formula; symmetry; case; functional; remark; result
In2Al3Sb5; I-4m2; at 1 GPa; DFT (LDA); doubtful: the result may owe much to the strain of another method's geometry; calculated smallest direct gap 0.568 eV
InAlTe3; C2/m; -; rVV10; -; volume 34.4 Å³ per atom
potassium yttrium selenide (KYSe₂); P3̄m1; -; TASK; -; calculated smallest direct gap 4.076 eV
Mo₆RuCo intermetallic; Pm3̄; -; PET-OMat-S (machine-learned potential); -; "longitudinal speed of sound in a polycrystal 6.171 km/s; transverse speed of sound in a polycrystal 3.130 km/s; elastic Debye temperature 423.9 K"
CdZn₃Se₂Te₂; Cm; +3.6% biaxial strain in the (001) plane, other dimensions held; PET-MAD-S 1.6+D3(BJ) (machine-learned potential); without LO-TO splitting; highest zone-center phonon 188 cm⁻¹
Hg3In3As2PSe3; Cm; -; r2SCAN+D3(BJ)-ATM; -; volume 28.1 Å³ per atom
Sr4PN3; Cm; -; DFT (r2SCAN); -; formation energy -0.72 eV per atom
Cd2Ga2O5; R3m; on the lattice of Cd2In2O5; DFT (r2SCAN); -; lowest optical phonon at the zone centre (negative if imaginary) -145.2 cm⁻¹